First-principles data

1. LaAuAl3 intermetallic [I4mm], (100) slab, 6.6 Å thick: DFT-PBEsol electronic DOS in a window of about ±0.2 eV centered on the Fermi energy 0.597 states/eV per atom
2. C11b Cr2Al [I4/mmm], (100) slab, 8.9 Å thick: DFT (LDA) (remark: doubtful) electronic DOS in a window of about ±0.2 eV centered on the Fermi energy 1.009 states/eV per atom